ZrGeO4 (space group I4_1/a) / r²SCAN / B0: 228 GPa [experiment: bulk modulus 238 GPa]
TaNbCoSi2 (space group Imm2) / GGA-PBEsol (remark: doubtful: it relaxed to a cell whose proportions differ from the given one's by over 8%) / B0: 230 GPa